Simulation summary

(0001) surface of wurtzite CoO bearing 5.7 bridging OH groups per square nanometre, representing cobalt native oxide, reaction OH* + aniline → NHPh* + H2O, surface cell area 1.40 nm²
functional: r2SCAN+rVV10
d(Co–N) of the new bond in the product: 2.06 Å